Calculated properties

1. Nb$_{4}$NiGa (space group P4/mcc): DFT-r2SCAN (remark: metallic, and in good metals electrons carry most of the heat) Pugh's ratio B/G 1.78, longitudinal sound velocity 6.20 km s⁻¹, S-wave velocity V$_{S}$ 3.52 km s⁻¹, average speed of sound 3.91 km s⁻¹, Debye temperature (Θ$_{D}$) 459 K, glass limit of κ$_{lat}$ 1.1 W/m-K
2. VMo$_{2}$Cr$_{3}$ (space group Cmmm): DFT-r2SCAN V local moment -1.15 μB, Mo local moment -0.59 μB
3. CaPtAs (space group I4$_{1}$md): DFT-r2SCAN modulus of rigidity 33.8 GPa, Young modulus 90.7 GPa, transverse contraction ratio 0.34, D$_{calc}$ 8.00 g/cm^3, bulk modulus (K) 90.3 GPa, universal elastic anisotropy index 0.22
4. MgZn$_{3}$Al$_{12}$ (space group P4/mmm): DFT-r2SCAN ε′(633 nm) -45, imaginary part of the relative permittivity at 633 nm 41
5. La$_{6}$IrGe$_{2}$ (space group P$\bar{6}$2m): DFT-r2SCAN unscreened Drude ħω_p 2.34 eV, ħω of the lowest plasmon 11.68 eV, plasmonic quality factor −ε$_{1}$/ε$_{2}$ at 633 nm 0.09, solar absorptance of an opaque sample 43 %, luminous transmittance of a 10 nm thick film 29 %, spectral width of the hyperbolic regime 0.00 eV
6. C$_{10}$H$_{12}$ClCuNO$_{4}$ (space group P$\bar{1}$): r2SCAN+rVV10 shifted to the HSE06 gap photon energy at which the direct absorption coefficient reaches 1 μm⁻¹ 4.48 eV, computed absorption edge offset above E$_{g}$ 0.33 eV, photon energy at which the direct absorption coefficient reaches 10 μm⁻¹ 4.53 eV, optical absorption coefficient for vertical transitions at a wavelength of 589 nm 0.00 per μm, ideal solar cell efficiency for a 0.5 μm thick absorber with direct absorption only 0.0 %
7. Ba$_{2}$Ag$_{3}$AuSb$_{4}$ (space group P$\bar{4}$m2): r2SCAN+rVV10 interband part of Im ε(ω) at a photon energy of 3 eV 12, interband part of Im ε(ω) at a photon energy of 5 eV 7.4
8. Ca$_{2}$CoC (space group I$\bar{4}$2d): DFT-r2SCAN shortest Co–C distance 1.81 Å, shortest Ca–C distance 2.57 Å
9. BaCu$_{2}$F$_{7}$ (space group C2/c): DFT-r2SCAN maximum local spin magnetic moment μ$_{spin}$ within a sphere 1.01 μB, energy difference E$_{non}$-AM − E$_{AM}$ between the most stable non-altermagnetic and altermagnetic orders -32 meV per magnetic atom
10. K$_{3}$Ce$_{2}$ErS$_{6}$ (space group C2/m): r2SCAN+rVV10 shortest Er–S distance 2.75 Å, shortest Ce–S distance 2.86 Å, shortest K–S distance 3.17 Å
11. Ti$_{4}$TaGe$_{3}$ (space group I4/mcm): DFT-r2SCAN average Bader charge of Ti 1.13 e, average Bader charge of Ta 0.33 e, average Bader charge of Ge -1.61 e
12. Ti$_{2}$Au$_{8}$Zn (space group C2/m): DFT-r2SCAN reflection dip wavelength λ$_{dip}$ 560 nm, dip reflectivity R$_{dip}$ 50 %
13. Mn$_{2}$Pd$_{4}$AlSn (space group R$\bar{3}$m): DFT-r2SCAN interband part of Im ε(ω) at a photon energy of 3 eV 8.0, interband part of Im ε(ω) at a photon energy of 5 eV 8.6
14. CaMg$_{2}$NpO$_{6}$ (space group R3): DFT-r2SCAN magnetization 0.094 T
15. Ba$_{2}$LaCu$_{6}$ (space group P6/mmm): DFT-r2SCAN number of 5p electrons per barium atom in filled states 6.0, DOS-weighted average of E − E$_{F}$ over occupied Ba 5p states -13.65 eV, number of 5d electrons per lanthanum atom in filled states 2.3, DOS-weighted average of E − E$_{F}$ over occupied La 5d states -2.29 eV, number of 4f electrons per lanthanum atom in filled states 0.2, DOS-weighted average of E − E$_{F}$ over occupied La 4f states -1.95 eV
16. C13H14BrN3O2 (space group P-1): DFT-HSE06 computed minimum direct band gap 4.36 eV, computed E$_{g}$ (with SOC) 4.29 eV
17. Ag$_{3}$Cu$_{2}$F$_{7}$ (space group I4/mmm): DFT-r2SCAN B$_{0}$ 84 GPa
18. MgAlO(PO$_{4}$) (space group P2$_{1}$/c): DFT-r2SCAN conduction-band effective mass 19° off the bc-plane normal 0.51 m_e, electron effective mass perpendicular to that direction 0.50 m_e
19. La$_{2}$Zn$_{5}$In$_{3}$ (space group Ibam): DFT-r2SCAN cell volume per atom 22.0 Å³ per atom
20. Sc3Mg2Pt3 (space group P63/mcm): DFT-r2SCAN ratio of absorption cross-section to particle volume for a small sphere suspended in water at wavelengths of 400 to 700 nm 21 μm²/μm³, ratio of absorption cross-section to particle volume for a small sphere suspended in water at wavelengths of 700 to 1350 nm 4.5 μm²/μm³
21. Fr$_{3}$MoF$_{7}$ (space group P4/mbm): r2SCAN+U abs(m$_{spin}$) on Mo (SOC) 1.09 μB, spin contribution to the total magnetic moment with SOC 2.00 μB per formula unit
22. K$_{8}$ThMo$_{6}$O$_{24}$ (space group P$\bar{1}$): DFT-r2SCAN average volume of potassium atoms by Bader partitioning 19.3 Å^3, average volume of thorium atoms by Bader partitioning 17.2 Å^3, average volume of molybdenum atoms by Bader partitioning 11.0 Å^3, average volume of oxygen atoms by Bader partitioning 17.2 Å^3
23. Ca$_{3}$SbN (space group Pm$\bar{3}$m): r2SCAN shifted to the HSE06 gap optical absorption coefficient for vertical transitions at a wavelength of 589 nm 5.2 per μm, ideal solar cell efficiency for a 0.5 μm thick absorber with direct absorption only 31.7 %
24. Ca$_{2}$YHfBi$_{4}$ (space group P2/m): r2SCAN+rVV10 reflection dip wavelength λ$_{dip}$ 500 nm, dip reflectivity R$_{dip}$ 30 %